DFT results

TlVCl₃ in Pnma / r2SCAN+U+rVV10 / formation energy -1.46 eV per atom
Li2W2O7 in C2/m / DFT-PBE / density 3.16 g/cm³ / energy above competing phases 11 meV/atom / cohesive energy 6.03 eV/atom